DFT results

formula & space group & case & theory & electron affinity χ [eV] \\
\hline
HgAsP & R3m & (11$\bar{2}$0) face, 7.0 Å slab & optB88-vdW & 4.72 \\